Relaxed structures from a DFT study of P on N's site at the perfect basal screw dislocation in GaN (P63mc)

They can include metastable forms and reference structures, such as a clean host or a free molecule. Learned potentials proposed many of the starting structures, and made any amorphous part.

The defect in the dipole's cell (Ga288N287P, charge +2), relaxed in r2SCAN:
576
Lattice="16.6421 -15.5336 1.5917 16.5744 15.5336 -1.592 0 0 12.7345" pbc="T T T"
N 23.27 7.453 -0.685
Ga 10.369 8.054 -0.637
N 12.212 7.44 -0.476
Ga 21.431 8.104 -0.519
N 21.435 10.052 -0.492
Ga 12.213 10.639 -0.483
N 21.427 4.895 -0.424
Ga 12.223 5.487 -0.422
N 17.741 7.458 -0.411
Ga 15.9 8.088 -0.401
N 15.898 10.04 -0.395
Ga 17.737 10.681 -0.391
Ga 21.382 2.962 -0.297
N 15.91 4.861 -0.323
Ga 17.741 5.51 -0.338
N 17.723 12.632 -0.309
Ga 15.887 13.26 -0.278
N 12.208 2.261 -0.195
N 17.734 2.272 -0.166
Ga 15.894 2.913 -0.164
Ga 23.204 0.437 -0.034
N 15.936 -0.32 0.115
N 21.466 -0.319 0.121
Ga 17.757 0.326 0.073
Ga 12.243 0.317 0.169
N 3.853 2.276 0.218
Ga 29.721 2.902 0.243
N 17.773 -2.905 0.298
Ga 15.93 -2.27 0.283
N 12.247 -2.914 0.382
Ga 21.472 -2.285 0.379
N 10.433 -0.319 0.372
N 26.01 2.257 0.357
Ga 10.414 -2.261 0.53
Ga 23.302 -4.886 0.621
N 23.306 -2.916 0.587
Ga 7.607 2.9 0.56
N 7.611 4.851 0.608
N 10.403 -5.491 0.659
Ga 26.047 5.503 0.656
N 27.014 -5.523 0.925
Ga 6.699 -4.834 0.942
N 9.432 7.436 0.948
Ga 24.201 8.107 0.884
N 6.687 -2.883 0.969
Ga 26.983 -2.415 1.015
Ga 24.227 2.907 0.976
N 24.211 4.849 0.978
Ga 9.443 5.478 0.962
N 26.688 -0.477 1.077
N 20.503 7.468 1.088
Ga 13.139 8.072 1.125
N 13.137 10.027 1.117
Ga 20.503 10.688 1.116
N 28.833 -2.931 1.219
Ga 4.852 -2.264 1.183
N 9.392 2.249 1.237
N 13.153 4.853 1.192
Ga 20.496 5.528 1.172
N 14.98 7.449 1.191
Ga 18.66 8.1 1.174
N 18.664 10.048 1.19
Ga 14.976 10.668 1.2
Ga 6.642 0.354 1.325
N 20.487 2.279 1.339
N 18.67 4.871 1.26
Ga 14.986 5.497 1.256
N 14.958 12.623 1.296
Ga 18.655 13.269 1.288
N 4.834 -0.315 1.403
N 14.977 2.267 1.443
Ga 13.139 2.906 1.387
Ga 18.645 2.925 1.403
N 32.505 -0.323 1.493
Ga 1.131 0.326 1.502
Ga 28.731 0.307 1.496
N 18.703 -0.318 1.687
P 25.027 -0.257 1.746
Ga 15.003 0.32 1.69
Ga 20.511 0.345 1.656
N 14.973 -13.272 1.759
Ga 18.673 -12.614 1.771
N 13.182 -0.322 1.776
N 28.745 2.231 1.829
Ga 4.79 2.925 1.847
N 18.689 -10.665 1.923
Ga 15.005 -10.035 1.943
N 15.011 -2.91 1.891
Ga 13.171 -2.269 1.946
Ga 18.693 -2.273 1.879
N 13.162 -10.689 2.022
Ga 20.528 -10.028 2.001
N 15 -8.086 1.999
Ga 18.689 -7.445 2.005
N 18.696 -5.492 1.986
Ga 15.007 -4.858 1.988
Ga 20.533 -4.869 2.049
N 20.538 -2.906 1.971
Ga 9.445 0.321 1.955
N 6.587 2.246 2.027
Ga 26.934 2.884 2.014
N 20.528 -8.077 2.088
Ga 13.165 -7.442 2.074
N 13.17 -5.497 2.077
N 9.461 -8.086 2.249
N 24.245 -5.505 2.25
N 9.462 -2.897 2.164
Ga 24.295 -2.437 2.223
N 26.97 4.833 2.214
Ga 6.66 5.481 2.19
Ga 24.233 -7.472 2.288
Ga 9.471 -4.843 2.261
N 7.634 -5.48 2.51
Ga 26.106 -4.941 2.533
Ga 7.639 -2.247 2.55
N 23.268 7.464 2.495
N 26.129 -3 2.643
N 10.39 4.847 2.593
Ga 23.264 5.526 2.568
Ga 10.374 8.05 2.563
N 23.223 2.231 2.747
N 12.215 7.437 2.709
Ga 21.429 8.11 2.664
N 21.434 10.055 2.691
Ga 12.22 10.645 2.711
N 3.916 -2.896 2.773
Ga 29.764 -2.292 2.845
N 7.688 -0.306 2.763
Ga 10.379 2.902 2.827
N 21.435 4.878 2.76
Ga 12.225 5.486 2.762
Ga 17.743 5.508 2.848
N 17.743 7.456 2.772
Ga 15.902 8.086 2.783
N 15.902 10.038 2.786
Ga 17.74 10.681 2.791
Ga 21.388 2.944 2.895
N 15.912 4.86 2.86
N 17.73 12.632 2.872
Ga 15.895 13.262 2.902
N 29.709 -0.334 3.04
Ga 3.895 0.341 3.041
N 12.208 2.261 2.989
N 17.738 2.271 3.018
Ga 15.896 2.912 3.019
N 2.066 -0.315 3.062
Ga 31.576 0.317 3.092
N 17.739 -13.262 3.338
N 15.939 -0.32 3.297
N 21.454 -0.343 3.297
Ga 17.761 0.325 3.254
Ga 15.911 -12.622 3.359
Ga 12.242 0.317 3.353
N 3.852 2.276 3.398
Ga 29.72 2.916 3.425
N 15.925 -10.675 3.519
Ga 17.765 -10.029 3.519
N 17.773 -2.906 3.48
Ga 15.93 -2.27 3.465
N 21.458 -10.658 3.594
Ga 12.234 -10.033 3.63
N 17.764 -8.078 3.591
Ga 15.926 -7.444 3.588
N 15.932 -5.495 3.581
Ga 17.768 -4.86 3.568
N 12.246 -2.913 3.565
Ga 21.463 -2.307 3.562
N 10.432 -0.32 3.555
Ga 23.105 0.476 3.574
N 12.23 -8.087 3.672
Ga 21.458 -7.456 3.692
N 21.464 -5.496 3.662
Ga 12.242 -4.857 3.672
Ga 10.413 -2.261 3.713
Ga 25.778 0.518 3.74
N 25.989 2.403 3.737
Ga 7.607 2.9 3.742
Ga 10.396 -7.434 3.824
N 10.402 -5.489 3.841
Ga 23.305 -4.898 3.827
N 23.301 -2.923 3.789
N 7.61 4.85 3.791
Ga 26.049 5.517 3.841
N 23.299 -8.093 3.863
N 27.027 -5.531 4.144
Ga 6.699 -4.834 4.125
Ga 9.443 5.475 4.147
N 9.43 7.43 4.136
Ga 24.2 8.106 4.071
N 6.688 -2.884 4.152
Ga 24.179 3.013 4.241
N 24.197 4.917 4.165
Ga 27.048 -2.301 4.283
N 20.506 7.465 4.27
Ga 13.143 8.071 4.309
N 13.149 10.023 4.302
Ga 20.503 10.69 4.3
N 28.864 -2.93 4.423
Ga 4.851 -2.264 4.365
N 9.391 2.248 4.42
N 13.153 4.854 4.377
N 18.674 4.867 4.443
Ga 14.987 5.496 4.44
Ga 20.501 5.523 4.358
N 14.983 7.446 4.375
Ga 18.663 8.098 4.357
N 18.665 10.046 4.373
Ga 14.986 10.666 4.384
Ga 6.641 0.353 4.507
N 20.49 2.263 4.531
N 14.986 12.617 4.482
Ga 18.657 13.27 4.472
N 4.833 -0.315 4.583
N 14.976 2.267 4.625
Ga 13.139 2.907 4.571
Ga 18.649 2.92 4.589
N 27.116 -0.345 4.704
N 32.519 -0.319 4.658
Ga 1.142 0.328 4.677
Ga 28.907 0.339 4.703
N 14.969 -13.27 4.934
Ga 18.672 -12.613 4.948
N 18.694 -0.325 4.874
Ga 15.003 0.32 4.872
Ga 20.493 0.329 4.887
N 13.181 -0.322 4.959
N 24.3 -0.267 5.025
N 28.811 2.279 5.03
Ga 4.79 2.924 5.028
N 18.689 -10.663 5.103
Ga 15.005 -10.03 5.12
N 15.011 -2.909 5.074
Ga 13.171 -2.269 5.129
Ga 18.688 -2.279 5.064
Ga 9.444 0.321 5.139
N 13.161 -10.676 5.197
Ga 20.528 -10.026 5.184
N 15 -8.082 5.181
Ga 18.688 -7.444 5.188
N 18.695 -5.49 5.169
Ga 15.007 -4.857 5.17
Ga 20.533 -4.865 5.237
N 20.535 -2.903 5.158
N 6.587 2.245 5.209
N 20.528 -8.074 5.272
Ga 13.164 -7.438 5.251
N 13.169 -5.494 5.258
N 9.461 -2.897 5.348
Ga 27.021 2.999 5.263
N 9.463 -8.075 5.432
N 24.247 -5.505 5.438
Ga 9.471 -4.843 5.445
Ga 24.262 -2.278 5.366
N 26.992 4.91 5.417
Ga 6.659 5.481 5.372
Ga 24.237 -7.468 5.477
N 7.632 -5.48 5.695
Ga 26.082 -4.881 5.706
Ga 7.639 -2.247 5.733
N 23.267 7.473 5.689
Ga 10.369 8.067 5.737
N 26.067 -2.909 5.813
N 10.39 4.845 5.777
Ga 23.26 5.536 5.777
N 7.686 -0.306 5.947
N 23.219 2.262 5.903
N 21.433 4.88 5.948
Ga 12.222 5.49 5.945
N 12.21 7.443 5.892
Ga 21.427 8.111 5.85
N 21.433 10.057 5.876
Ga 12.224 10.645 5.888
N 3.919 -2.895 5.957
Ga 29.803 -2.282 6.039
Ga 10.378 2.901 6.011
N 15.912 4.86 6.044
Ga 17.743 5.507 6.03
N 17.745 7.455 5.955
Ga 15.904 8.085 5.967
N 15.907 10.035 5.973
Ga 17.744 10.68 5.976
Ga 21.4 2.938 6.093
N 17.74 12.629 6.059
Ga 15.908 13.26 6.092
N 2.07 -0.314 6.244
Ga 3.898 0.341 6.223
N 12.208 2.26 6.172
N 17.735 2.27 6.2
Ga 15.895 2.912 6.202
N 29.828 -0.328 6.251
Ga 31.645 0.324 6.292
Ga 26.238 0.38 6.346
Ga 17.755 0.325 6.445
N 17.745 -13.26 6.517
Ga 15.919 -12.617 6.536
N 15.935 -0.32 6.481
N 21.492 -0.314 6.497
Ga 12.242 0.317 6.536
Ga 15.928 -2.27 6.649
Ga 23.296 0.372 6.568
N 3.854 2.276 6.58
Ga 29.768 2.928 6.618
N 15.926 -10.67 6.697
Ga 17.767 -10.027 6.7
N 12.247 -2.913 6.749
N 17.77 -2.906 6.665
Ga 21.464 -2.276 6.747
N 10.432 -0.32 6.739
N 21.457 -10.658 6.776
Ga 12.262 -10.005 6.819
N 17.765 -8.077 6.774
Ga 15.926 -7.442 6.77
N 15.931 -5.493 6.764
N 21.471 -5.49 6.844
Ga 17.767 -4.859 6.752
N 26.029 2.264 6.828
N 12.24 -8.067 6.856
Ga 21.462 -7.45 6.875
Ga 12.244 -4.857 6.856
N 23.305 -2.881 6.945
Ga 10.413 -2.261 6.896
Ga 7.606 2.899 6.925
N 23.297 -8.096 7.045
Ga 10.398 -7.432 7.01
N 10.402 -5.487 7.025
Ga 23.307 -4.859 6.999
N 7.61 4.849 6.973
Ga 26.049 5.532 7.04
N 27.019 -5.506 7.306
Ga 6.698 -4.832 7.309
N 6.687 -2.882 7.336
N 24.22 4.869 7.344
Ga 9.441 5.478 7.326
N 9.428 7.434 7.311
Ga 24.2 8.117 7.259
Ga 24.211 2.934 7.402
Ga 27.053 -2.312 7.458
Ga 20.497 5.523 7.541
N 20.503 7.467 7.455
Ga 13.141 8.071 7.491
Ga 18.662 8.099 7.542
N 13.146 10.022 7.484
Ga 20.503 10.69 7.486
N 28.874 -2.937 7.595
Ga 4.85 -2.263 7.551
N 9.391 2.247 7.604
N 13.152 4.854 7.559
N 18.669 4.87 7.628
Ga 14.986 5.496 7.623
N 14.982 7.447 7.558
N 18.665 10.047 7.56
Ga 14.984 10.664 7.567
Ga 6.639 0.353 7.693
N 20.479 2.273 7.711
N 14.984 12.615 7.665
Ga 18.657 13.27 7.662
N 27.153 -0.376 7.775
N 4.83 -0.314 7.77
N 14.975 2.267 7.808
Ga 13.138 2.907 7.754
Ga 18.646 2.922 7.772
N 32.554 -0.323 7.864
Ga 1.163 0.33 7.871
Ga 28.943 0.32 7.876
Ga 20.514 0.337 8.042
N 15.011 -13.263 8.125
Ga 18.676 -12.612 8.13
N 13.18 -0.322 8.143
N 18.698 -0.319 8.052
Ga 15.001 0.32 8.057
Ga 18.69 -2.272 8.246
N 24.357 -0.305 8.24
N 28.829 2.265 8.2
Ga 4.788 2.923 8.213
N 18.69 -10.662 8.286
Ga 15.019 -10.023 8.308
N 15.011 -2.908 8.259
N 20.533 -2.904 8.336
Ga 13.171 -2.269 8.313
Ga 9.444 0.321 8.322
N 13.179 -10.665 8.385
Ga 20.529 -10.025 8.365
N 15.006 -8.077 8.366
Ga 13.17 -7.434 8.44
Ga 18.69 -7.443 8.371
N 13.171 -5.491 8.444
N 18.695 -5.49 8.352
Ga 15.008 -4.856 8.355
Ga 20.533 -4.863 8.417
N 6.586 2.245 8.393
Ga 27.015 2.931 8.413
N 20.529 -8.074 8.452
N 9.462 -2.895 8.531
Ga 24.26 -2.273 8.547
N 9.461 -8.065 8.622
N 24.24 -5.5 8.611
Ga 9.472 -4.839 8.629
N 26.994 4.863 8.585
Ga 6.657 5.478 8.553
Ga 24.232 -7.464 8.655
N 7.633 -5.472 8.88
Ga 26.078 -4.884 8.881
Ga 7.639 -2.246 8.918
Ga 23.267 5.519 8.946
N 23.268 7.461 8.866
Ga 10.369 8.057 8.915
N 26.064 -2.925 8.978
N 10.389 4.846 8.958
Ga 21.429 8.108 9.032
N 3.919 -2.895 9.144
N 7.686 -0.305 9.131
N 23.213 2.256 9.067
N 21.433 4.882 9.129
Ga 12.222 5.488 9.128
N 12.211 7.439 9.074
N 17.742 7.457 9.14
N 21.435 10.055 9.06
Ga 12.214 10.644 9.067
Ga 29.798 -2.29 9.22
Ga 26.078 0.315 9.25
Ga 10.378 2.902 9.193
N 15.909 4.861 9.228
Ga 17.74 5.509 9.213
Ga 15.901 8.086 9.151
N 15.902 10.037 9.159
Ga 17.74 10.681 9.161
N 17.729 12.632 9.245
Ga 21.4 2.939 9.263
Ga 15.894 13.261 9.279
N 2.07 -0.315 9.445
N 29.834 -0.339 9.438
Ga 3.897 0.341 9.415
N 12.207 2.261 9.355
N 17.73 2.27 9.383
Ga 15.893 2.912 9.386
Ga 31.645 0.323 9.478
Ga 17.757 0.325 9.621
N 17.761 -13.259 9.706
Ga 15.938 -12.613 9.728
N 15.935 -0.32 9.664
N 21.457 -0.321 9.671
Ga 12.242 0.317 9.72
Ga 23.251 0.354 9.658
N 17.773 -2.905 9.848
Ga 15.93 -2.27 9.833
N 3.856 2.276 9.769
Ga 29.767 2.924 9.794
N 15.935 -10.667 9.886
Ga 17.774 -10.025 9.886
N 15.933 -5.492 9.949
Ga 17.77 -4.857 9.935
N 12.247 -2.911 9.934
Ga 21.458 -2.28 9.925
N 10.432 -0.319 9.923
N 21.455 -10.659 9.959
Ga 12.259 -10.017 10
N 12.237 -8.074 10.04
N 17.769 -8.076 9.958
Ga 15.931 -7.44 9.956
N 21.464 -5.494 10.026
Ga 12.245 -4.854 10.041
N 26.006 2.232 9.972
Ga 21.459 -7.452 10.058
N 23.294 -2.9 10.123
Ga 10.413 -2.26 10.081
Ga 7.606 2.899 10.109
N 23.295 -8.099 10.223
Ga 10.402 -7.425 10.195
N 10.405 -5.482 10.21
Ga 23.3 -4.867 10.175
N 7.608 4.85 10.157
Ga 26.05 5.525 10.205
Ga 24.2 8.107 10.438
N 27.017 -5.522 10.477
Ga 6.698 -4.831 10.495
N 6.688 -2.881 10.521
Ga 24.216 2.938 10.539
N 24.221 4.872 10.52
Ga 9.441 5.475 10.51
N 9.428 7.431 10.493
Ga 27.029 -2.307 10.605
N 20.502 7.47 10.637
Ga 4.851 -2.263 10.736
N 13.151 4.854 10.743
Ga 20.496 5.528 10.719
N 14.98 7.448 10.742
Ga 13.139 8.071 10.674
Ga 18.66 8.1 10.725
N 13.139 10.024 10.666
N 18.663 10.048 10.743
Ga 14.975 10.669 10.749
Ga 20.503 10.688 10.669
N 28.853 -2.937 10.771
N 27.081 -0.358 10.757
N 9.391 2.249 10.788
N 18.668 4.872 10.81
Ga 14.985 5.497 10.807
N 14.956 12.625 10.849
Ga 18.655 13.269 10.844
Ga 6.641 0.353 10.878
N 20.475 2.277 10.89
Ga 13.138 2.907 10.938
N 4.833 -0.315 10.957
Ga 28.867 0.318 11.004
N 14.975 2.267 10.993
Ga 18.641 2.925 10.952
N 32.517 -0.322 11.071
Ga 1.14 0.327 11.066
N 18.692 -0.32 11.239
Ga 15.003 0.32 11.24
Ga 20.498 0.341 11.209
N 15.012 -13.264 11.306
Ga 18.677 -12.614 11.322
N 13.181 -0.322 11.327
N 24.294 -0.311 11.348
N 15.012 -2.909 11.443
Ga 18.692 -2.273 11.431
N 28.81 2.261 11.363
Ga 4.79 2.923 11.399
N 18.69 -10.663 11.474
Ga 15.019 -10.026 11.492
N 15.007 -8.079 11.549
N 18.696 -5.49 11.537
Ga 15.009 -4.857 11.539
N 20.538 -2.902 11.526
Ga 13.172 -2.269 11.498
Ga 9.445 0.322 11.507
Ga 27.008 2.956 11.542
N 13.179 -10.669 11.568
Ga 20.529 -10.027 11.551
N 20.529 -8.077 11.637
Ga 13.17 -7.438 11.623
Ga 18.69 -7.443 11.557
N 13.171 -5.494 11.628
Ga 20.534 -4.863 11.6
N 6.587 2.246 11.579
N 9.462 -2.897 11.716
Ga 24.24 -2.282 11.718
Ga 6.659 5.478 11.74
N 9.463 -8.07 11.798
Ga 24.229 -7.477 11.835
N 24.23 -5.519 11.789
Ga 9.472 -4.842 11.814
N 26.993 4.878 11.755
Ga 26.067 -4.914 12.045
N 7.633 -5.479 12.063
N 26.041 -2.965 12.118
Ga 7.64 -2.246 12.102
N 10.389 4.847 12.143
Ga 23.269 5.508 12.126
Ga 26.017 0.392 12.163
N 23.199 2.31 12.221
N 3.917 -2.896 12.327
N 7.688 -0.305 12.315
Ga 29.762 -2.289 12.395
Ga 10.378 2.903 12.378
N 2.068 -0.316 12.626
N 29.687 -0.332 12.635
Ga 3.895 0.341 12.597
Ga 31.563 0.315 12.672
N 17.749 -13.261 12.894
Ga 15.922 -12.621 12.919
N 15.928 -10.673 13.074
N 21.456 -10.659 13.145
Ga 17.768 -10.028 13.072
N 17.766 -8.078 13.143
Ga 15.927 -7.444 13.142
N 15.932 -5.494 13.134
Ga 17.769 -4.858 13.119
Ga 12.258 -10.02 13.181
N 12.239 -8.078 13.223
Ga 21.458 -7.457 13.242
N 21.464 -5.5 13.211
Ga 12.244 -4.859 13.225
N 23.297 -8.099 13.412
Ga 10.399 -7.437 13.378
